{"compound": "V₂GaAlSe₈", "space_group": "No. 5", "method": "PBE0", "remark": "doubtful: it includes the strain energy of another functional's geometry", "formation energy referenced to the I-4 phases of GaVSe₄ and AlVSe₄ [meV/atom]": -0.359}